crystal; space group; case; method; cleavage energy [J/m²]
Ti₂Te₂P; R3̄m, No. 166; 2D sheet, 1 layer; r2SCAN+D3(BJ); 0.45
Ni₂TaTe₂; Pnma, No. 62; 2D sheet, 1 layer; r2SCAN+rVV10; 0.37
TiS2I2; C2/m; sheet, 3 layers; HSE06+D3; 0.16
Al2Se3; P3m1; sheet, 2 layers; rVV10; 0.50